crystal; space group; system; method; remark; ΔEf [eV]
ZnNi2Se4; I41/amd; neutral Zn interstitial, 28-atom cell, from the pure elements; HSE06; doubtful: it includes the strain energy of another functional's geometry; -0.13
ordered Sn0.0625Ge0.875Si0.0625; P3m1; Si_{Sn} (q = 0) center, 64-atom supercell, referenced to the pure elements; r²SCAN; -; -0.31